Computed values

1. HfThPb2S6 [P2_1/c]: r2SCANh calculated E_gap 2.51 eV